compound; functional; energy from the start [eV]
Si: silicon with 3 B added and 1 Si removed, in charge state −1, structure 6246b9; PBEsol; 0.09